Calculated properties

Q: What does RPBE on rescaled r2SCAN geometries give for cleavage along a (0001) plane doped with Y at Ru sites in Ru (space group No. 194) (3.95 Y atoms/nm² (1 per 4 primitive surface cells), charge-neutral supercell, cleaved between atomic layers 2.13 Å apart) (remark: the same calculation in r2SCAN missed its lab check)?
A: The change in relaxed work of separation per Y atom (bulk-to-surface segregation energy, negative if embrittling) is -2.53 eV and the relative change in relaxed W_sep vs. the pure crystal is -32.1 %.

Task: estimate the HSE06 on r2SCAN geometries result for cleavage along a (10-10) plane doped with Y at Ga sites in GaN (space group No. 186) (wurtzite-type, 1 Y per 4 planar primitive cells (1.51 at./nm²), electrically neutral cell, fracture through the 1.84 Å gap between atomic planes, Ga and N in the outermost layer of each face) (remark: not checked against measurements).
Answer: change in relaxed work of separation per Y atom (bulk-to-surface segregation energy, negative if embrittling) -1.35 eV, relative change in relaxed W_sep vs. the pure crystal -9.1 % and relaxed W_sep (total for the two surfaces) 3.26 J/m2